Simulation summary

Task: estimate the PBEsol result for the (101) surface of U2N2Te [I4/mmm] (11.0 Å film).
Answer: work function 2.2 eV

Task: estimate the r²SCAN+SOC result for the (100) surface of Mg2LaZn4 [I4/mmm] (10.4 Å film).
Answer: work function 4.2 eV

Q: What does SG4 give for the (100) surface of ZrNi2Al5 [I4/mmm] (10.0 Å film)?
A: The work function is 4.3 eV.

Task: estimate the GAM result for the (010) facet of ZrGe (zirconium monogermanide) [Cmcm] (5.0 Å thick layer).
Answer: work function 3.4 eV